Computed values

We ran optB88-vdW on ZnBeSeTe (P3m1, #156) (+1.5% biaxial strain parallel to (0001), zero out-of-plane strain) and found that its energy relative to the unstrained cell is 1.792 meV/atom and its mean in-plane stress, positive in tension is 1.172 GPa.
We ran GFN1-xTB (tight binding) on ordered InP₀.₂As₀.₈ (I4̄m2, #119) ((001)-plane biaxial strain: +3%) and found that its energy relative to the unstrained cell is 7.379 meV/atom and its mean in-plane stress, positive in tension is 1.399 GPa.
We ran PBE on BaSrTi2O6 (Fm-3m) (+1.5% shear strain between [110] and [001]) and found that its energy relative to the unstrained cell is 1.026 meV/atom and its shear stress is 1.730 GPa.
When Fe2CoPd (P4/mmm) (-1.5% biaxial strain in the (001) plane) is calculated with CHGNet 0.3.0 (machine-learned potential), the energy relative to the unstrained cell is 0.927 meV/atom and the mean in-plane stress, positive in tension is -0.830 GPa.
When intermetallic Mg₂Cu (P6₂22, #180) ([11̄00] axis strained uniaxially by +2%) is calculated with EAM (force field) (remark: doubtful: it relaxed to a cell whose proportions differ from the given one's by over 8%), the energy relative to the unstrained cell is 0.956 meV/atom and the uniaxial stress, positive in tension is 0.779 GPa.
We ran PBE on wurtzite cadmium monosulfide ((0001)-plane biaxial strain: -1.6%) and found that its energy relative to the unstrained cell is 4.340 meV/atom and its mean in-plane stress, positive in tension is -1.491 GPa.
When ordered SnSe₀.₄Te₀.₆ (R3̄m, #166) ([0001] axis strained uniaxially by -2.4%) is calculated with PBEsol, the energy relative to the unstrained cell is 2.357 meV/atom and the uniaxial stress, positive in tension is -1.057 GPa.
When TiFeBiPbO₆ (Imm2, #44) ((001)-plane biaxial strain: +1%) is calculated with PET-OMat-S (machine-learned potential), the energy relative to the unstrained cell is 1.202 meV/atom and the mean in-plane stress, positive in tension is 1.423 GPa.
We ran AM05 on cubic barium zirconium oxide ((110)-plane biaxial strain: +2%) and found that its energy relative to the unstrained cell is 10.72 meV/atom and its mean in-plane stress, positive in tension is 5.747 GPa.
When B₂NAs (P4̄m2, #115) ((110)-plane biaxial strain: +1%) is calculated with GFN1-xTB (tight binding), the energy relative to the unstrained cell is 2.596 meV/atom and the mean in-plane stress, positive in tension is 4.293 GPa.
When CsCl-type HgLa ((001)-plane biaxial strain: -1.5%) is calculated with CHGNet 0.3.0 (machine-learned potential), the energy relative to the unstrained cell is 0.068 meV/atom and the mean in-plane stress, positive in tension is -0.100 GPa.
We ran PBEsol on orthorhombic tridymite (SiO2) (C2221) (+1.5% biaxial strain in the (001) plane, other dimensions held) and found that its energy relative to the unstrained cell is 0.896 meV/atom and its mean in-plane stress, positive in tension is 0.964 GPa.
When tetrairon mononitride (Pm3̄m, #221) ([001] axis strained uniaxially by -0.5%) is calculated with PBE (remark: doubtful), the energy relative to the unstrained cell is 0.360 meV/atom and the uniaxial stress, positive in tension is -1.267 GPa.
When AlGaBAs₃ (P3m1, #156) ((0001)-plane biaxial strain: +0.8%) is calculated with PBE, the energy relative to the unstrained cell is 1.287 meV/atom and the mean in-plane stress, positive in tension is 1.250 GPa.
When beta-lithium aluminide (Fd3̄m, #227) (+2% biaxial strain parallel to (111), zero out-of-plane strain) is calculated with MACE-MPA-0 (machine-learned potential), the energy relative to the unstrained cell is 5.122 meV/atom and the mean in-plane stress, positive in tension is 2.468 GPa.
We ran LDA on the zirconium titanium tin sulfide Zr₂TiSnS₈ (C2/m, #12) ((100)-plane biaxial strain: +1.6%) and found that its energy relative to the unstrained cell is 2.391 meV/atom and its mean in-plane stress, positive in tension is 1.119 GPa.
We ran CHGNet 0.3.0 (machine-learned potential) on a sheet of In₆Se₅S (uniaxially strained by +2% along a shortest lattice vector) and found that its energy relative to the unstrained cell is 0.706 meV/atom and its uniaxial stress, positive in tension is 0.280 N/m.
When zinc-blende gallium(III) antimonide ([111] axis strained uniaxially by -3%) is calculated with PET-OMAD-S (machine-learned potential), the energy relative to the unstrained cell is 6.882 meV/atom and the uniaxial stress, positive in tension is -2.563 GPa.
When the potassium zinc oxide K₂Zn₆O₇ (P4₂/mnm, #136) ((100)-plane biaxial strain: +1.5%) is calculated with PBEsol, the energy relative to the unstrained cell is 1.062 meV/atom and the mean in-plane stress, positive in tension is 1.819 GPa.
We ran PBE on ordered CsSnBr₁.₅I₁.₅ (Pmmm, #47) ((001)-plane biaxial strain: -0.75%) (remark: doubtful) and found that its energy relative to the unstrained cell is 0.781 meV/atom.
When trigonal diyttrium dioxide sulfide ((112̄0)-plane biaxial strain: +2%) is calculated with PET-OMat-S (machine-learned potential), the energy relative to the unstrained cell is 8.250 meV/atom and the mean in-plane stress, positive in tension is 3.921 GPa.
We ran GFN1-xTB (tight binding) on Sn₅SiGe₆ (P3m1, #156) ((112̄0)-plane biaxial strain: +3%) and found that its energy relative to the unstrained cell is 16.31 meV/atom and its mean in-plane stress, positive in tension is 3.129 GPa.
When intermetallic Ti₂CdPb (Pmmm, #47) ((001)-plane biaxial strain: +1.5%) is calculated with PET-OMAD-S (machine-learned potential), the energy relative to the unstrained cell is 3.782 meV/atom and the mean in-plane stress, positive in tension is 2.115 GPa.
We ran PET-OMat-S (machine-learned potential) on TaWC2 (R-3m) (+3.6% uniaxial strain along [0001], other dimensions held) and found that its energy relative to the unstrained cell is 21.98 meV/atom and its uniaxial stress, positive in tension is 17.35 GPa.